Simulation summary

CdZn4O5 (space group Cm), +1.6% biaxial strain in the (001) plane / DFT-PBEsol / unit-cell edge length a 11.10 angstrom / b 3.329 angstrom / c-axis length 8.060 angstrom / ρ 5.933 g cm⁻³ / mean distance to the closest neighbouring atom 1.998 angstrom / shortest Zn nearest-neighbour distance 1.966 angstrom
Al₂As₃In (space group C222, orthorhombic), -1.6% strain applied along the [010] axis / DFT-PBEsol / unit-cell edge length a 5.844 angstrom / b 17.14 angstrom / c-axis length 5.842 angstrom / ρ 4.468 g cm⁻³ / mean distance to the closest neighbouring atom 2.487 angstrom / shortest Al nearest-neighbour distance 2.459 angstrom